First-principles data

Within r2SCAN meta-GGA, monoclinic SnIrSe (space group P2_1/c, no. 14) is found to have a mean electron effective mass of 2.07 m_e. Within GGA-PBEsol, tetragonal Co2HfB2 (space group I4/mmm, no. 139) is found to have an elastic constant C33 of 439.1 GPa, an elastic constant C44 of 204.1 GPa, a Poisson's ratio (Hill average) of 0.226, a longitudinal speed of sound in a polycrystal of 6.887 km/s, a transverse speed of sound in a polycrystal of 4.096 km/s and an elastic Debye temperature of 629.0 K. monoclinic Sn3TaTeS5Se2 (space group Pm, no. 6) was studied in rev-vdW-DF2, where its density of states within about 0.4 eV of the Fermi level equals 0.234 states/eV per atom and its energy of mixing from TaSn3S6Se2 and TaSn3Te6Se2 in the Pm structure equals 23.51 meV/atom. Within HSE06 hybrid DFT, a tetragonal Pt2TiScCa(100) slab (space group I-4m2, no. 119) (10.9-Å-thick slab) (remark: doubtful: it includes the strain energy of another functional's geometry) is found to have a surface energy of 1.36 J/m2. MnSbTe (space group P3m1) was studied in r2SCAN+rVV10, where its net magnetic moment equals 0.96 μB/atom. Within vdW-DF2, the (11-20) surface of SrAl2H2 (space group P-3m1) (6.8 Å film) is found to have a computed band gap of 0.00 eV. Within PBEsol+SOC, a slab cut parallel to the (10-10) plane of AlPd6La2 (roughly 10 angstroms thick, using the ordered phase's crystallographic axes) is found to have a density of states within about 0.2 eV of the Fermi level of 0.436 states/eV per atom. monoclinic BiRu8Y6Sb (space group P2/m, no. 10) was studied in PET-OMat-S (machine-learned potential), where its formation energy equals -0.25 eV/atom.